DFT results

AgAuTlBiCl6 (space group R3, #146) | r2SCAN meta-GGA (remark: doubtful: the cell and its end members may not have kept one structure) | ΔH_mix relative to Ag2TlBiCl6 (R3) and Au2TlBiCl6 (R3): 6.759 meV atom⁻¹